Simulation summary

[r2SCAN meta-GGA] Ir5V [Cmmm]: Im ε_inter at ħω = 3 eV = 25, Im ε_inter at ħω = 5 eV = 9.0